Simulation summary

With harmonic transition-state theory on RPBE//rev-vdW-DF2, we obtain for the reaction HCOOH* → COOH* + H* on Rh(111) precovered with 9.9 CO per nm² (1.01 nm² cell) a log10 of the backward rate constant in s⁻¹ (300 °C, per site at unit coverages) of 6.4 and a log10 of the reaction probability per collision from the gas (300 °C, if the layer doesn't block it) of -18.8.
With ωB97M-V/SMD//B3LYP-D4, we obtain for the first intermediate in the aqueous cleavage of the Si-O bond of Si(OSiH3)(OH)2-OSiH3 (a cluster model of SiO2) by water (helped by H2PO4⁻) (3 further explicit waters, etchant at 1 mol/L, associative path; at this point: adduct) a Si-O Wiberg bond order (bond to the leaving group) of 0.68, an intrinsic atomic orbital charge on the central Si of 1.86 e and an intrinsic atomic orbital charge on the leaving O of -1.02 e.
With harmonic transition-state theory on optB88-vdW//rev-vdW-DF2, we obtain for SiH3N(CH3)2* → N(CH3)2* + SiH3* on Si-terminated TaSi2(10-12) (remark: the same calculation in rev-vdW-DF2 missed its lab check on barriers; the saddle has no imaginary mode on a rigid slab) a log10 of the forward rate constant in s⁻¹ (200 °C) of 10.4, a log10 of the forward rate constant in s⁻¹ (300 °C) of 10.8, a log10 of the forward rate constant in s⁻¹ (400 °C) of 11.2, a log10 of the backward rate constant in s⁻¹ (300 °C, per site at unit coverages) of 7.4 and a log10 of the reaction probability per collision from the gas (300 °C) of 0.0.
Calculations on ML NbOI2 (NbOI2 structure) (at -4% biaxial strain, relaxed from a polar start) with DFT (PBEsol) (remark: not checked against measurements; it has no polar well) yield a valence band maximum relative to the vacuum above of -4.895 eV and a conduction band minimum relative to the vacuum above of -4.496 eV.
With HSE06 hybrid DFT, we obtain for LuRhIn (Pnma, orthorhombic) (r2SCAN structure, axes b < a < c) a product ρλ of resistivity and mean free path (constant mean free path, along a) of 18.5 ×10⁻¹⁶ Ω m², a product ρλ of resistivity and mean free path (constant mean free path, along b) of 11.1 ×10⁻¹⁶ Ω m², a product ρλ of resistivity and mean free path (constant mean free path, along c) of 40.4 ×10⁻¹⁶ Ω m² and a product ρλ of resistivity and mean free path (constant mean free path, from the conductivity's mean over directions) of 17.7 ×10⁻¹⁶ Ω m².
With r2SCAN meta-GGA, we obtain for the B_Si–V_O center in quartz (SiO2) (P3_221, trigonal) (charge 0, C1 symmetry, local vibrational mode: the 3rd highest of 4, in a phonon gap) (remark: its lab check passed, but had no case like this) a harmonic wavenumber of 927 cm-1 and a harmonic wavenumber (¹⁰B in place of ¹¹B at the defect's B) of 934 cm-1.
Calculations on CH3OH adsorbed on Al/Rh-terminated RhAl(110) with rev-vdW-DF2 yield a shortest bond from adsorbate O to surface Al of 2.03 Å, a C-H bond length within the adsorbate of 1.10 Å, a C-O bond length within the adsorbate of 1.46 Å and a O-H bond length within the adsorbate of 0.98 Å.
With transition-state theory on r2SCAN+rVV10, we obtain for the reaction N-H* + Sn(NMe2)4 → N-Sn(NMe2)3* + HNMe2 (first ligand exchange) on β-phase Si3N4(0001) with surface group densities of 6.0 nm⁻² (NH2) and 6.0 nm⁻² (NH) (1.50 nm² cell) (remark: this method missed its lab check on barriers; a higher saddle may lie on the way) a log10 of the rate constant of crossing the barrier in s⁻¹ (from the adsorbed state, 100 °C) of 0.7, a log10 of the rate constant of crossing the barrier in s⁻¹ (from the adsorbed state, 200 °C) of 3.3, a log10 of the rate constant of crossing the barrier in s⁻¹ (from the adsorbed state, 300 °C) of 4.9 and a log10 of the rate constant of crossing the barrier in s⁻¹ (from the adsorbed state, 400 °C) of 6.1.
Calculations on a free pair of neutral sodium and potassium atoms (lowest electronic state found, positive if the K end is positive) with scalar-relativistic r2SCAN yield a dipole moment (1.5 Å apart) of 2.52 D, a dipole moment (1.6 Å apart) of 2.49 D, a dipole moment (1.8 Å apart) of 2.43 D, a dipole moment (2 Å apart) of 2.41 D, a dipole moment (2.2 Å apart) of 2.45 D and a dipole moment (2.4 Å apart) of 2.53 D.
With r2SCAN meta-GGA, we obtain for non-crystalline TiSi (without spin) (remark: a learned potential made the glass) a mean Bader charge of Si of -1.16 e and a mean Bader charge of Ti of 1.16 e.
With rev-vdW-DF2, we obtain for Ta(NH)Br5 adsorbed on N-terminated ε-TaN(10-11) (remark: some starts fell apart, so it may be short-lived) a net Bader charge on the adsorbate of -1.62 e, a work function change on adsorption (one adsorbate per 1.12 nm²) of 1.15 eV and a highest harmonic wavenumber of the adsorbate of 3272 cm-1.
Calculations on F atom transfer from adsorbed SiF4 to the Si-terminated NiSi2(111) surface, leaving SiF3* with r2SCAN+rVV10//rev-vdW-DF2 (remark: the same calculation in rev-vdW-DF2 missed its lab check) yield an activation barrier from the adsorbed reactant of 1.08 eV and an energy of the transition state relative to the gas-phase reactant of 0.84 eV.
With harmonic transition-state theory on r2SCAN+rVV10//rev-vdW-DF2, we obtain for scission of chemisorbed Ru(CO)5 into adsorbed Ru(CO)4 and adsorbed CO on CsCl-type RuSi(110) with Ru/Si termination (remark: the same calculation in rev-vdW-DF2 missed its lab check on barriers; it probably has a faster way to split; further bonds break past the saddle) a log10 of the forward rate constant in s⁻¹ (200 °C) of 10.1, a log10 of the forward rate constant in s⁻¹ (300 °C) of 10.5, a log10 of the forward rate constant in s⁻¹ (400 °C) of 10.8, a log10 of the backward rate constant in s⁻¹ (300 °C, per site at unit coverages) of -5.4 and a log10 of the reaction probability per collision from the gas (300 °C) of 0.0.
With PBEsol on r2SCAN geometries, we obtain for glide on (111) with slip vector 1/2[1-10] in ZnTe (F-43m, cubic) (in the shuffle set, under 2% compressive biaxial strain in the plane) (remark: not checked against measurements) a unstable stacking fault energy (relaxed only along the normal) of 687 mJ/m².
With optB88-vdW//rev-vdW-DF2, we obtain for MoO(NH)(OH)_ads → MoO(NH)_ads + OH_ads on Mo2N(001) (β phase, Mo/N surface termination) (remark: this method puts whole depositions too far uphill) a reaction energy (each species adsorbed separately) of -0.02 eV.
With HSE06 ΔSCF on r2SCAN+rVV10 geometries, we obtain for a C atom (in C4H10Ga; bonded to 2 H, C and Ga) of reacted GaEt3 (split into C4H10Ga (on Al and O) and C2H5 (on Al)) on clean α-Al2O3(0001) slab (coverage 0.73 per nm²) (remark: not checked against measurements; other products may be lower) a core-level C 1s binding-energy shift (relative to C bonded to 2 H, C and Ga in gaseous GaEt3) of 0.26 eV.
With CCSD(T)//ωB97X-D3(BJ), we obtain for the gas-phase dissociative electron attachment e⁻ + BH(OMe) → B(OMe) + H⁻ (remark: not checked against measurements) a thermochemical threshold energy at 0 K of 1.56 eV.
With r2SCAN meta-GGA, we obtain for the Σ43 (335)[1-10] symmetric tilt grain boundary in diamond-cubic C (remark: not checked against measurements) a work of separation of 7.75 J/m².
Calculations on a Ga atom (bonded to 5 O at 1.88 to 2.08 Å) in a-InGaZnO (In:Ga:Zn = 1:2:1) (defect-free, quenched sample 4) with r2SCAN meta-GGA (remark: such values missed their lab check; a learned potential made the glass) yield a quadrupole coupling C_Q of ⁷¹Ga of 10.6 MHz and a field-gradient asymmetry η of 0.30.
With LAK on r2SCAN geometries, we obtain for an H atom (neighbours Ga at 1.58 Å (which has 3 O); nearest O at 2.54 and 2.62 Å) at interstitial H (charge -1; as H on metal; nearest metals Ga at 1.6 Å, Ga at 2.5 Å, Zn at 2.8 Å, Zn at 2.9 Å and Zn at 3.4 Å) in a-InGaZnO (In:Ga:Zn = 1:3:2) (remark: such values missed their lab check, which had only other elements; a learned potential made the glass; usually not the lowest form at this charge; includes a lasting rearrangement of the glass) a quadrupole coupling C_Q of ²H of 0.071 MHz and a field-gradient asymmetry η of 0.09.
With r2SCAN meta-GGA, we obtain for Hf0.5Zr0.5O2 in the polar orthorhombic Pca2_1 structure with Gd replacing 6.25% and Ti replacing 3.12% of the cations, charge-balanced by vacancies on 1.56% of the O sites (stress-free, one quasi-random Zr15Hf14Gd2TiO63 cell, uniform polarization reversal through the tetragonal structure) (remark: not checked against measurements) a switching barrier of 32.1 meV per formula unit, an energy of the reversed state relative to the start, with the dopants left in place of 3.4 meV per formula unit and a spontaneous polarization (half the charge switched along c) of 46.1 μC/cm².
With PBE0-D3(BJ)//ωB97X-D3(BJ), we obtain for gas-phase WOCl3 fragmenting into WOCl2 and atomic chlorine (remark: not checked against measurements; a ground state's spin is unsure) a bond dissociation energy at 0 K of 3.78 eV.
With r2SCAN-D4//ωB97X-D3(BJ), we obtain for the gas-phase dissociation [InBr3]2 → InBr3 + InBr3 (remark: not checked against measurements) a bond dissociation energy at 0 K of 1.17 eV.
With CCSD(T)//ωB97X-D3(BJ), we obtain for the gas-phase dissociative electron attachment e⁻ + Me2CO → CH3CO + CH3⁻ (parent molecule: acetone) (remark: not checked against measurements) a thermochemical threshold energy at 0 K of 3.51 eV.